| Compound | Space group | Case | Theory | Remark | Result |
|---|---|---|---|---|---|
| NbCo | R-3m | - | DFT (r2SCAN) | - | near-Fermi-level density of states (DOS, window half-width ≈ 0.2 eV) 0.878 states/eV per atom; mean Fermi velocity ⟨vF⟩ 4.403 10⁵ m/s; spin polarisation of the electronic states near the Fermi level -8.84 %; maximum atom-resolved spin moment 1.683 μ_B; total energy with respect to the Pmma structure 250.1 meV atom⁻¹ |
| La₂Au₆Al | P3̄m1 | +1.6% [0001] uniaxial strain, lateral dimensions fixed | hybrid DFT (HSE06) | - | near-Fermi-level density of states (DOS, window half-width ≈ 0.2 eV) 0.369 states/eV per atom; stress along the uniaxial loading direction (positive for tension) 2.095 GPa |
| TiCoPtAl | F-43m | +2.4% uniaxial strain along [001], other dimensions held | r2SCAN+rVV10 | - | near-Fermi-level density of states (DOS, window half-width ≈ 0.2 eV) 0.209 states/eV per atom; mean Fermi velocity ⟨vF⟩ 2.881 10⁵ m/s; spin polarisation of the electronic states near the Fermi level 80.66 %; maximum atom-resolved spin moment 1.702 μ_B; ΔE vs. the undeformed cell 5.978 meV atom⁻¹; stress along the uniaxial loading direction (positive for tension) 5.893 GPa |
| Mg₂Al | P2₁/m | - | DFT (PBEsol) | - | near-Fermi-level density of states (DOS, window half-width ≈ 0.2 eV) 0.435 states/eV per atom; total energy with respect to the C2/c structure 8.33 meV atom⁻¹ |
| PdNiGe2 | P21/m | -3.6% uniaxial strain along [001] | BLYP | - | near-Fermi-level density of states (DOS, window half-width ≈ 0.2 eV) 0.317 states/eV per atom |
| NbZrN₂ | P6̄m2 | - | DFT (PBEsol) | - | near-Fermi-level density of states (DOS, window half-width ≈ 0.2 eV) 0.377 states/eV per atom |
| Ir₂AgCuAl₆ | P3m1 | - | rMS-RPBEl | - | near-Fermi-level density of states (DOS, window half-width ≈ 0.2 eV) 0.246 states/eV per atom |
| Au₂CuIn | P4/mmm | in the Ni₂CuIn lattice | SCAN | - | near-Fermi-level density of states (DOS, window half-width ≈ 0.2 eV) 0.234 states/eV per atom |
| HfPt₂Al | Fm3̄m | - | hybrid DFT (HSE06) | - | near-Fermi-level density of states (DOS, window half-width ≈ 0.2 eV) 0.425 states/eV per atom; mean Fermi velocity ⟨vF⟩ 7.713 10⁵ m/s |
| PtAl | P6₃/mmc | - | OFR2 | - | near-Fermi-level density of states (DOS, window half-width ≈ 0.2 eV) 0.247 states/eV per atom; mean Fermi velocity ⟨vF⟩ 9.882 10⁵ m/s |
| SrPdS2O | Cmcm | on the lattice of SrNiS2O | AM05 | - | near-Fermi-level density of states (DOS, window half-width ≈ 0.2 eV) 0.437 states/eV per atom |
| Hf6VSb2 | P-62m | +1.8% shear strain between [1-100] and [0001] | DFT (r2SCAN) | - | near-Fermi-level density of states (DOS, window half-width ≈ 0.2 eV) 0.740 states/eV per atom; ΔE vs. the undeformed cell 1.792 meV atom⁻¹; shear stress 1.511 GPa |
| Ba₄Pt₂AuZn | P6̄m2 | biaxially strained by +2.4% in the (112̄0) plane, cell otherwise fixed | hybrid DFT (HSE06) | - | near-Fermi-level density of states (DOS, window half-width ≈ 0.2 eV) 0.539 states/eV per atom |
| Ti₂InGe | P4/mmm | - | PBEsol+SOC | - | near-Fermi-level density of states (DOS, window half-width ≈ 0.2 eV) 0.520 states/eV per atom |
| Ni₃Te₄ | R3̄m | - | vdW-DF2 | - | near-Fermi-level density of states (DOS, window half-width ≈ 0.2 eV) 0.641 states/eV per atom |
| SrFe₂Se₆ | P3̄1m | - | DFT (PBEsol) | doubtful: the cell's symmetry or starting geometry may have kept it from a lower structure | near-Fermi-level density of states (DOS, window half-width ≈ 0.2 eV) 0.776 states/eV per atom; spin polarisation of the electronic states near the Fermi level 9.86 %; maximum atom-resolved spin moment 0.806 μ_B |
| Rb₂CuMnCl₆ | P3̄m1 | - | mBEEF | - | near-Fermi-level density of states (DOS, window half-width ≈ 0.2 eV) 0.760 states/eV per atom; spin polarisation of the electronic states near the Fermi level -26.07 %; maximum atom-resolved spin moment 4.417 μ_B |
| BaNiCu₂ | R3m | - | M11-L | - | near-Fermi-level density of states (DOS, window half-width ≈ 0.2 eV) 0.679 states/eV per atom; mean Fermi velocity ⟨vF⟩ 3.828 10⁵ m/s |
| Au | P6/mmm | - | DFT (r2SCAN) | - | near-Fermi-level density of states (DOS, window half-width ≈ 0.2 eV) 0.258 states/eV per atom; mean Fermi velocity ⟨vF⟩ 15.09 10⁵ m/s |
| Mg₃NbAu₄ | P4/mmm | (001) plane strained biaxially by +1% | DFT (r2SCAN) | doubtful: the k-mesh, or the interpolation on it, may be too coarse | near-Fermi-level density of states (DOS, window half-width ≈ 0.2 eV) 0.390 states/eV per atom |
| CuAg₅ | Cmmm | (001) plane strained biaxially by +3% | DFT (r2SCAN) | doubtful: the k-mesh, or the interpolation on it, may be too coarse | near-Fermi-level density of states (DOS, window half-width ≈ 0.2 eV) 0.261 states/eV per atom |
| In₂BiTe | R3̄m | - | DFT (PBEsol) | - | near-Fermi-level density of states (DOS, window half-width ≈ 0.2 eV) 0.375 states/eV per atom; mean Fermi velocity ⟨vF⟩ 10.07 10⁵ m/s |
| Cr₂GaC MAX phase | P6₃/mmc | +1% uniaxial strain parallel to [0001] | TM | - | near-Fermi-level density of states (DOS, window half-width ≈ 0.2 eV) 0.765 states/eV per atom; ΔE vs. the undeformed cell 0.798 meV atom⁻¹; stress along the uniaxial loading direction (positive for tension) 2.434 GPa |
| Ti₄RuAu | P4/mmm | - | PBEsol+SOC | - | near-Fermi-level density of states (DOS, window half-width ≈ 0.2 eV) 0.653 states/eV per atom |
| Ag₄CuNiSn₂ | Pm | - | DFT-LDA | - | near-Fermi-level density of states (DOS, window half-width ≈ 0.2 eV) 0.360 states/eV per atom |
| ZrNb₂Ti₃Ge₂Si | Amm2 | (010) plane strained biaxially by +2.4% | DFT-LDA | - | near-Fermi-level density of states (DOS, window half-width ≈ 0.2 eV) 0.364 states/eV per atom |
| Ti₂NbN₃ | Immm | (010) plane strained biaxially by -3% | optB88-vdW | - | near-Fermi-level density of states (DOS, window half-width ≈ 0.2 eV) 0.429 states/eV per atom; ΔE vs. the undeformed cell 44.25 meV atom⁻¹; ⟨σ∥⟩ (tension positive) -25.16 GPa |
| Zr₄TaC₃N₂ | R3̄m | - | DFT (r2SCAN) | - | near-Fermi-level density of states (DOS, window half-width ≈ 0.2 eV) 0.218 states/eV per atom |
| Nb3Ir | Pm-3n | +1.2% biaxial strain in the (111) plane | rMS-RPBEl | - | near-Fermi-level density of states (DOS, window half-width ≈ 0.2 eV) 0.640 states/eV per atom; ΔE vs. the undeformed cell 4.680 meV atom⁻¹; ⟨σ∥⟩ (tension positive) 3.939 GPa |
| HfNi₇ | P6̄m2 | - | DFT (PBEsol) | - | near-Fermi-level density of states (DOS, window half-width ≈ 0.2 eV) 1.537 states/eV per atom; spin polarisation of the electronic states near the Fermi level -45.11 %; polycrystalline shear modulus in the Voigt-Reuss-Hill approximation 72.02 GPa; Hill-averaged Young's modulus 193.8 GPa; elastic constant C11 305.1 GPa; elastic constant C12 169.3 GPa |
| BaPd2As2 | C2/m | at 3 GPa | BLYP | doubtful | near-Fermi-level density of states (DOS, window half-width ≈ 0.2 eV) 0.430 states/eV per atom |
| NbMoIr₆ | P6̄m2 | - | DFT (PBEsol) | - | near-Fermi-level density of states (DOS, window half-width ≈ 0.2 eV) 0.478 states/eV per atom |